DFT results

compound	symmetry	case	functional	remark	result
Cu4Si2Se5S	Cm, #8	-	N12	doubtful: it includes the strain energy of another functional's geometry	enthalpy of formation -0.27 eV per atom
ZrTiPd2Cu2In2	P-4m2	Hf substituting for Zr, 1 in 4	HSE06 hybrid DFT	-	DOS within ~0.4 eV of E_F 0.339 states/eV per atom